Simulation summary

compound  space group  system  method  remark  surface formation energy [J/m^2]
ZrNi2Ge2  No. 129  (100) surface, 3.8 Å film  PET-OMat-S (machine-learned potential)  -  1.3
AlAuNb  No. 194  (11-20) surface, 8.8 Å film  r2SCAN  -  1.7
NiNb  No. 123  (110) surface, 13.4 Å film  BEEF-vdW  -  2.3
Zn2Ca2Sr  No. 65  (100) surface, 4.4 Å film  PET-OMAD-S (machine-learned potential)  -  0.5
Sc5PtAu4  P4/mmm  (110) surface, 9.4 Å film  PET-OMat-S (machine-learned potential)  -  1.0
InNi2Sc2  No. 127  (100) surface, 10.6 Å film  LDA  doubtful: it includes the strain energy of another functional's geometry  1.7
In5S7  No. 12  (110) surface, 7.2 Å film  r2SCAN  -  0.4
V2Co2O7  No. 12  (010) surface, 8.5 Å film  r2SCAN+rVV10  -  0.8
RuTl2Cl2Br4  No. 12  (110) surface, 11.3 Å film  PET-OMat-S (machine-learned potential)  -  0.0
Ru5NbTa2Ti2  No. 123  (101) surface, 12.0 Å film  r2SCAN  -  2.9
Cu6Au5Mn  No. 71  (001) surface, 17.8 Å film  SevenNet-0 (machine-learned potential)  -  0.9
HfTeH2  No. 160  (11-20) surface, 10.6 Å film  PBEsol  -  0.8
In2Ta3Se6  No. 155  (10-11) surface, 5.0 Å film  LDA  doubtful: it includes the strain energy of another functional's geometry  1.0
SnNiCoZr  No. 216  (110) surface, 6.6 Å film  r2SCAN  -  1.5
Ga2Rh4Mg5  No. 2  (001) surface, 22.4 Å film  r2SCAN  -  1.7
alpha-Ga2O3  No. 167  (11-20) surface, 10.0 Å film  r2SCAN  -  1.7
Zn3Cd2S3Se2  No. 160  (11-20) surface, 4.0 Å film  PET-OMat-S+D3(BJ) (machine-learned potential)  -  0.4
ZnMg2N2  No. 139  (100) surface, 6.3 Å film  PET-OMAD-S (machine-learned potential)  -  1.5
Pt7Rh3  No. 12  (100) surface, 13.7 Å film  PBEsol  -  2.5
Zn2AuTi  No. 216  (110) surface, 4.4 Å film  rev-vdW-DF2  doubtful: it includes the strain energy of another functional's geometry  1.3
Ga5P2As2Sb  C2  (100) surface, 13.4 Å film  TM  doubtful: it includes the strain energy of another functional's geometry  1.0
In2Ga2AlN5  C2  (100) surface, 11.1 Å film  MS1  doubtful: it includes the strain energy of another functional's geometry  2.3
CaNiPN  P4/nmm  (100) surface, 10.9 Å film  WC  doubtful: it includes the strain energy of another functional's geometry  1.4
LaNiSiN  P4/nmm  (100) surface, 7.6 Å film  BEEF-vdW  doubtful: it includes the strain energy of another functional's geometry  1.5